DFT results

[PBEsol] AuRhS2 (space group R-3m): bulk modulus = 121 GPa
[HSE06] rhombohedral perovskite LAO, +2% uniaxial strain along [11-20]: computed band gap = 5.0 eV [experimental value: unstrained LaAlO3 (perovskite, R-3c): band gap = 5.6 eV]
[EAM (force field)] monoclinic Ta₁₀NiPt (space group C2/m): shear modulus (Hill average) = 55.24 GPa, Young's modulus (Hill average) = 149.8 GPa, highest zone-centre vibration of the computed cell = 170.8 cm⁻¹, Poisson's ratio (Hill average) = 0.356, longitudinal speed of sound in a polycrystal = 3.881 km/s, transverse speed of sound in a polycrystal = 1.834 km/s
[HSE06] hexagonal ScSi₂ (scandium disilicide) (space group P6/mmm): density of states within about 0.2 eV of the Fermi level = 0.523 states/eV per atom, mean Fermi velocity = 7.212 10⁵ m/s